DFT results

At the r2SCAN+SOC level, a neutral N interstitial (N(i)) in InZn4Ba2Ge3 (space group P-4m2, tetragonal) (cell size N_atoms = 30) shows a density of states within about 0.4 eV of the Fermi level of 0.291 states/eV per atom. At the SG4 level, the (001) surface plane of Ga4CoCa (space group Pmma, orthorhombic) (thickness t = 20.3 Å) shows a calculated band gap of 0.00 eV. According to r2SCAN meta-GGA, Bi substituting for Te in Pb6S5Te (space group P2/m) (1 in 4) (remark: doubtful) has a substitution energy of 1.79 eV. At the r2SCAN meta-GGA level, Er substituting for Y (Er(Y)) in SnYF7 (space group P2_1, monoclinic) (site fraction 1/4) shows a net spin moment of the cell of 3 μB and a largest spin moment on one atom of 2.935 μB. At the vdW-DF-cx level, the (100) surface plane of Sn2IrRhBa (space group P4/nmm, tetragonal) (thickness t = 4.6 Å) (remark: doubtful: it includes the strain energy of another functional's geometry) shows a surface energy of 1.07 J/m². According to DFT (PBEsol), a neutral vacancy on the Cl sublattice (V(Cl)) in SrClBr (space group P4/nmm, tetragonal) (cell size N_atoms = 24) has a net spin moment of the cell of 1 μB and a largest spin moment on one atom of 0.035 μB. According to PBEsol+U, V2NiMnO7 (space group C2, monoclinic) (remark: not the ground state; doubtful: it includes the strain energy of another functional's geometry) has an energy of mixing from Ni2V2O7 and Mn2V2O7 in the C2/m structure of -1.439 meV/atom. According to MACE-MPA-0 (machine-learned potential), Zn substituting for Pt (Zn(Pt)) in PtV3Hf2 (space group R-3m, rhombohedral) (site fraction 1/4) has a substitution energy of 1.89 eV. According to HSE06 hybrid DFT, Zn2Ag3CuGe2Se8 (space group C2, monoclinic) has a calculated band gap of 0.77 eV. At the r2SCAN meta-GGA level, SrMg2Ag9 (space group R-3m) shows a density of states within about 0.4 eV of the Fermi level of 0.315 states/eV per atom. At the HSE06 hybrid DFT level, Sc5Si2Bi (space group Fmmm, orthorhombic) shows a density of states within about 0.4 eV of the Fermi level of 0.860 states/eV per atom. According to vdW-DF2, Ge substituting for Cr (Ge(Cr)) in Cr2NiTe4 (space group I4_1/amd, tetragonal) (site fraction 1/8) has a density of states within about 0.4 eV of the Fermi level of 0.540 states/eV per atom, a spin polarisation near the Fermi level of 17.96 %, a net spin moment of the cell of 16.5 μB and a largest spin moment on one atom of 3.041 μB. According to HISS, a (110)-oriented film of AgAuSc (t ≈ 7 Å, outermost Ag atoms replaced with Cd) has a density of states within about 0.2 eV of the Fermi level of 0.368 states/eV per atom. According to BEEF-vdW, Pt substituting for Cu in Cu3SbS4 (space group P-43m) (1 in 12) (remark: doubtful: it includes the strain energy of another functional's geometry) has a substitution energy of 1.20 eV. At the r2SCAN meta-GGA level, Ti3Ta2NbRu6 (space group I4/mmm) shows a density of states within about 0.4 eV of the Fermi level of 1.037 states/eV per atom. According to r2SCAN meta-GGA, the (010) surface of NaHgSe (space group C2/m) (8.0 Å film) has a calculated band gap of 2.04 eV. At the DFT (PBEsol) level, a neutral C interstitial (C(i)) in BiRh2Ba3O9 (space group P-3m1, trigonal) (30-atom cell, chemical potentials of the pure elements) shows a defect formation energy of -0.75 eV. According to PET-MAD-S 1.6 (machine-learned potential), Pd4Ge (space group Cmmm, orthorhombic) has a bulk modulus of 148 GPa. At the DFT (PBEsol) level, a neutral vacancy on the Sr sublattice (V(Sr)) in ZnAu4Sr2Si3 (space group P-4m2, tetragonal) (30-atom cell, chemical potentials of the pure elements) shows a defect formation energy of 3.53 eV. At the SOGGA level, AuNa5BrCl3 (space group Cm, monoclinic) shows a volume of 23.4 Å³ per atom. At the vdW-DF-C09 level, a neutral In vacancy (site 3 of 5) in In5GaP3As3 (space group Cm) (36-atom cell, from the pure elements) (remark: doubtful: it includes the strain energy of another functional's geometry) shows a defect formation energy of 3.43 eV. At the r2SCAN meta-GGA level, TeSO4 (space group Ima2, orthorhombic) (remark: doubtful: two programs disagree under PBEsol) shows a hole mass (harmonic mean over directions) of 3.793 m_e. At the HSE06 hybrid DFT level, the (110) surface plane of Zn4AuCa5 (space group P4/mmm, tetragonal) (thickness t = 7.6 Å) shows a calculated band gap of 0.00 eV. According to r2SCAN meta-GGA, IrFeV6 (space group Pm-3, cubic) has a lattice constant a of 4.692 Å.